Simulation summary

* PtWS4 [P2/m, monoclinic], on the lattice of WPtSe4: rVV10 density of states within about 0.2 eV of the Fermi level 0.514 states/eV per atom
* SiSn [Pm-3m, cubic]: TPSS (remark: doubtful: it includes the strain energy of another functional's geometry) energy relative to the P-3m1 structure 145.6 meV/atom